| crystal | system | method | remark | result |
|---|---|---|---|---|
| Ir(111) bearing 3.9 terrace F per nm² | etch step *IrF + *F → IrF2(g) (the Ir is an adatom, and takes F from the terrace), A = 1.02 nm² per surface cell | RPBE//r2SCAN+rVV10 | not checked against measurements; a higher saddle may lie on the way; the open-shell product is less sure | overall barrier (largest rise from any state to a later one, desorption included) 3.14 eV |
| outward diffusion of C at the Rh(100) surface | 1.7 C atoms/nm², from its most stable site up to 2.15 Å deep to that on the surface | RPBE on rescaled rev-vdW-DF2 geometries | - | overall barrier (without zero-point energy) 0.53 eV |
| monoclinic HfO$_{2}$($\bar{1}$11) chlorinated to 2.3 terminal and 6.9 bridging Cl per square nanometre | etch step *HfCl2 + *O + HF(g) + H2O(g) → *HfCl2-F + *O-H + H2O(g) (HF splitting its H-F bond over HfCl2 and O, with H2O as the proton's relay), at a site where one Hf atom starts bonded to O at 1.98, O at 2.03, O at 2.06, O at 2.17, O at 2.31, Cl at 2.42, Cl at 2.73 Å, 1.31 nm² cell | rev-vdW-DF2//r2SCAN+rVV10 | not checked against measurements; a barrierless path may exist; a better way to the gas may need less; a higher saddle may lie on the way; includes the strain of a crowded layer | overall barrier (largest rise from any state to a later one, desorption included) 1.81 eV |
| F migration at Ru(0001) (toward the bulk) | 1.7 F atoms/nm², from its most stable site on the surface to that 2.15 to 4.3 Å deep | r2SCAN+rVV10 on rescaled rev-vdW-DF2 geometries | not checked against measurements | overall barrier (without zero-point energy) 7.89 eV |
| Si(100)-(2×1), with one H on each dimer atom | reaction Si-H* + Hf(NEt2)4 → Si-Hf(NEt2)3* + HNEt2 (ligand exchange on a hydrogen-ended surface), 1.18 nm² cell | RPBE//r2SCAN+rVV10 | not checked against measurements; a lower path may exist | overall barrier (largest rise from any state to a later one, desorption included) 1.80 eV |
| α-cristobalite SiO$_{2}$(101) with a single-silanol density of 4.9 nm⁻² | reaction O-SiH2(NHtBu)* + H → O-SiH(NHtBu)* + H2 (hydrogen abstraction by a radical; following O-H* + SiH2(NHtBu)2 → O-SiH2(NHtBu)* + tBuNH2; the grafted Si is bonded to one O of the surface), lateral cell size 1.63 nm² | HSE06-D3(BJ)//r2SCAN+rVV10 with a ωB97M-V cluster correction | not checked against measurements; no saddle was found | overall barrier (largest rise from any state to a later one, desorption included) 0.06 eV |
| Mo(110) bearing 3.6 terrace Cl per nm² | etch step *MoCl3 + *Cl → MoCl4(g) (the Mo is an adatom, and takes Cl from the terrace), A = 1.12 nm² per surface cell | rev-vdW-DF2//r2SCAN+rVV10 | not checked against measurements; the open-shell product is less sure | overall barrier (largest rise from any state to a later one, desorption included) 5.60 eV |
| inward O diffusion step at the Al$_{3}$Sc(111) surface terminated by Al and Sc | adsorbed oxygen at 10.3 atoms per nm² (9 per cell), only the most loosely bound atom leaving the adlayer, from its most favorable surface site to its most favorable site at most 2.15 Å below the surface | rev-vdW-DF2 | not checked against measurements; the layer reconstructs the surface, and other reconstructions may be lower | overall barrier (without zero-point energy) 1.47 eV; zero-point correction to the barrier -0.03 eV; rate prefactor (300 °C) 7.8e+12 s⁻¹ |